Q: What does RPBE give for CHfNTi [P4/mmm]?
A: The DOS near E_F (about ±0.2 eV) is 0.320 states/eV per atom and the ⟨v_F⟩ is 6.308 10⁵ m/s.

Q: What does rigid-ion Morse (force field) give for SnSiO4 [R-3m]?
A: The cell volume per atom is 22.3 Å^3/atom.

Task: estimate the MACE-MPA-0 (machine-learned potential) result for cubic barium plumbate.
Answer: G_VRH 54.33 GPa, aggregate Young's modulus Y (VRH) 137.4 GPa, C11 188.6 GPa, C12 51.30 GPa, C44 46.44 GPa and Poisson's ratio ν_H in the Hill approximation 0.264

Q: What does optB86b-vdW give for PbGe [F-43m] (remark: without LO-TO splitting)?
A: The highest optical phonon frequency at Γ is 176 1/cm.

Q: What does DFT (LDA) give for an ultrathin sheet of GaInSSe (-0.5% equibiaxial in-plane strain)?
A: The hole effective mass (harmonic mean over directions) is 0.266 m0, the energy relative to the unstrained structure is 0.406 meV/atom and the mean in-plane 2D stress (positive = tensile) is -0.439 N/m.

Q: What does DFT-PBE give for Tm2Co14Al3 [R-3m]?
A: The a is 8.295 angstrom and the lattice constant c is 12.27 angstrom.

Q: What does DFT-PBE give for lithium metaarsenite (LiAsO2) [R-3m]?
A: The hole effective mass (harmonic mean over directions) is 1.015 m0, the G_VRH is 45.12 GPa, the aggregate Young's modulus Y (VRH) is 117.1 GPa, the C11 is 206.3 GPa and the C12 is 75.17 GPa.

Task: estimate the DFT-PBE result for a sheet of TaWS4 (+4.5% uniaxial strain along a shortest lattice vector, other dimensions held).
Answer: electron work function 5.86 eV

Task: estimate the PET-OMAD-S (machine-learned potential) result for AgW [Cmmm].
Answer: cell volume per atom 16.0 Å^3/atom

Q: What does DFT-PBE give for Cd3Ga2O8Sn [Cm] (-1% biaxial strain parallel to (100))?
A: The a is 18.54 angstrom, the cell parameter along the b axis is 3.366 angstrom, the lattice constant c is 5.984 angstrom, the calculated density is 6.482 g/cm3, the mean nearest-neighbor separation is 2.050 angstrom and the shortest bond length from Cd to its first coordination sphere is 2.164 angstrom.

Task: estimate the DFT-PBEsol result for SSeSn [Cm].
Answer: cell volume per atom 24.8 Å^3/atom

Q: What does DFT-PBEsol give for CaZn2PSb [P3m1]?
A: The cell volume per atom is 21.6 Å^3/atom.